3C-SiC, F substitutional on C, defect charge of +3 by r2SCAN -> dNN(F–Si) 1.90 Å, 2nd to 4th shortest F–Si interatomic distance 2.30 Å